{"compound": "Ru2NiAl3 (010)", "space_group": "Cmmm, #65", "system": "18.5 Å thick", "method": "GGA-PBE", "WF [eV]": 4.84}
{"compound": "double perovskite LiBa2ReO6", "space_group": "Fm-3m, #225", "method": "WC", "remark": "doubtful: it includes the strain energy of another functional's geometry", "formation energy per atom [eV per atom]": -2.44}
{"compound": "Ge3Si", "space_group": "R-3m", "system": "(10-11) surface, 6.8 Å film, hydrogen-capped", "method": "DFT-LDA", "ionization potential (IP) [eV]": 4.86}
{"compound": "In2Al2N3As (010)", "space_group": "Cm, #8", "system": "3.5 Å thick", "method": "PET-MAD-S 1.6+D3(BJ) (machine-learned potential)", "surface energy per unit area [J/m²]": 0.74}
{"compound": "InGaSe3", "space_group": "R3m", "method": "PBE+D3(BJ)", "formation energy per atom [eV per atom]": -0.53}
{"compound": "HfPtSi", "space_group": "Pnma", "system": "(001) surface, 11.3 Å film", "method": "revPBE", "remark": "doubtful: it includes the strain energy of another functional's geometry", "surface energy per unit area [J/m²]": 2.14}
{"compound": "TiS", "space_group": "P-6m2, #187", "system": "neutral S vacancy (V_S), in the titanium-rich limit, using a cell of 36 atoms", "method": "r²SCAN", "energy of formation [eV]": 1.42}
{"compound": "HfZrGe2S8", "space_group": "P422", "method": "GGA-PBEsol", "lattice parameter along the a axis [angstrom]": 6.327, "unit-cell parameter c [angstrom]": 5.594}
{"compound": "AlCl3", "space_group": "C2/m, #12", "system": "atomically thin sheet, 3-layer slab", "method": "r²SCAN+D4", "CBM depth below vacuum [eV]": 2.18}
{"compound": "HfSnSe4", "space_group": "P2/m, #10", "method": "DFT-LDA", "density of electronic states g(E) within roughly 0.4 eV on either side of the Fermi level [states/eV per atom]": 0.252}
{"compound": "ordered GaP0.8As0.2", "space_group": "Cm, #8", "method": "GGA-PBE", "lowest zone-center optical phonon frequency (negative if imaginary) [1/cm]": 76.93}
{"compound": "ordered Si0.5Ge0.375Sn0.125", "space_group": "Pmm2, #25", "method": "LAK", "computed maximum bandgap in the neighbourhood of the Fermi energy [eV]": 0.485, "computed energy gap between occupied and unoccupied states [eV]": 0.485}